First-principles data

a-SiO2 with 4.1 surface OH sites per nm², band of the skeletal bend at Si bonded to C and three O (the higher in wavenumber of 2 such; one mode per cell) at the reacting site after the step O-H* + SiPh(OMe)3 → O-SiPh(OMe)2* + MeOH, 1.5 nm² surface cell / DFT (PBEsol) (remark: not checked against measurements; one small patch, and a learned potential made the glass; the product may have lower forms; less sure, as it couples to atoms that were held; rough, from few k-points) / sum of the two in-plane components of the infrared intensity per cell 320 km/mol
(2×1) reconstruction of clean Si(001), band of the antisymmetric Si-Cl stretch of Cl bonded to Si (one mode per cell) at the reacting site after the step SiH2Cl2(g) → SiHCl2* + H* (at the two atoms of one dimer (bare Si and bare Ge)), 2.4 nm² surface cell / DFT (PBEsol) (remark: not checked against measurements; the product may have lower forms; rough, from few k-points) / sum of the two in-plane components of the infrared intensity per cell 110 km/mol
hydroxylated α-Al2O3(0001), with 15.3 bridging OH per nm², band of the bend of OH bonded to Hf (mixed with the bend of OH bonded to two Al; one mode per cell) at the reacting site after the step O-HfCl3* + H2O → O-HfCl2(OH)* + HCl (earlier: HfCl4 binds at O-H and loses Cl as HCl), 1.4 nm² cell / DFT (PBEsol) (remark: not checked against measurements; the product may have lower forms; less sure, as it couples to atoms that were held) / IIR per cell (E ⊥ surface) 0.2 km/mol
β-Si3N4(0001) with 6.0 NH2 and 6.0 NH per nm², band of the scissor of NH2 bonded to Hf and Si (the higher in wavenumber of 2 such; one mode per cell) at the reacting site after the step N-H* + Hf(OMe)4 → N-Hf(OMe)3* + MeOH, 1.5 nm² cell / rev-vdW-DF2 (remark: not checked against measurements; the product may have lower forms) / IIR per cell (E ⊥ surface) 15 km/mol